DFT-LDA predicts that BaTiN2 (space group I-42d) has a theoretical minimum direct band gap of 1.820 eV. HSE gives cubic TaCsN₂ (space group Fd3̄m) (on the lattice of CsVN2) a theoretical minimum direct band gap of 3.906 eV.